Within r2SCAN, TiSn3O8 (space group P3m1) is found to have a cell volume per atom of 27.5 Å3/atom. Within LDA, the (001) ordered Sn0.25Si0.25Ge0.5 surface (space group C2/m, #12) (21.3 Å film with H-terminated surfaces) is found to have an IP of 4.51 eV. InGa3Al2N6 (space group P3m1) was studied in PBE+D3, where its calculated width of the largest electronic gap close to E_F equals 0.930 eV and its calculated ε(lowest unoccupied) − ε(highest occupied) equals 0.930 eV. Within GFN1-xTB (tight binding), Si2GeC (space group P-4m2, #115) is found to have a cell volume per atom of 16.3 Å3/atom. Within RPBE, the (110) HfTiNbN3 surface (space group I4mm, #107) (slab thickness = 6.6 Å) (remark: doubtful: it includes the strain energy of another functional's geometry) is found to have an E_surf of 1.14 J/m^2. Within PBEsol, the neutral point defect Va_O in Ta6O (space group C2/m, #12) (28-atom supercell) is found to have an average DOS within approximately ±0.4 eV of the Fermi level of 0.762 states/eV per atom. Within PBE+D3(BJ), NbWS4 (space group Cm) is found to have an average DOS within approximately ±0.2 eV of the Fermi level of 0.453 states/eV per atom. A free-standing 2D crystal of BiVS2Se2 (space group Pm, #6) (thickness of 2 layers) was studied in PBE+D3(BJ), where its calculated band-gap energy equals 0.00 eV. Within r2SCAN, ordered Y2Mg0.5Zn0.5S4 (space group F-43m, #216) is found to have a hole effective mass m_h* harmonically averaged over directions of 0.611 m_e. A free-standing 2D crystal of AlPN2 (space group C2/m, #12) (number of layers: 1) was studied in PW91, where its IP equals 5.94 eV. the (110) thortveitite-type cadmium pyroarsenate surface (slab thickness = 5.6 Å) was studied in PBE, where its E_surf equals 0.46 J/m^2. Within r2SCAN, the (110) beta′-MgAg surface (slab thickness = 13.9 Å) is found to have a work function Φ of 4.10 eV.